Simulation summary

Compound & Symmetry & Functional & Result \\
\hline
CrTaO4 & C2/m & r2SCAN+U & Cr-site μ_spin magnitude (incl. SOC) 2.38 Bohr magnetons \\
Np3PuO8 & Pm-3m, #221 & DFT (r2SCAN) & Np-site μ_spin magnitude (incl. SOC) 2.48 Bohr magnetons; Pu-site μ_spin magnitude (incl. SOC) 3.58 Bohr magnetons; spin contribution to the total magnetic moment with SOC 6.71 μB per formula unit \\